We ran r2SCAN+rVV10 on amorphous 56.8ZrO$_2$–24.9TiO$_2$–9.5Ga$_2$O$_3$–8.9Al$_2$O$_3$ (mol%) (remark: a learned potential made the glass) and found that its harmonic lattice specific heat C$_V$ at 100 K is 0.192 J g⁻¹ K⁻¹, its harmonic lattice specific heat C$_V$ at 150 K is 0.309 J g⁻¹ K⁻¹, its harmonic lattice specific heat C$_V$ at 200 K is 0.404 J g⁻¹ K⁻¹, its harmonic lattice specific heat C$_V$ at 250 K is 0.475 J g⁻¹ K⁻¹, its harmonic lattice specific heat C$_V$ at room temperature is 0.527 J g⁻¹ K⁻¹ and its harmonic lattice specific heat C$_V$ at 400 K is 0.595 J g⁻¹ K⁻¹.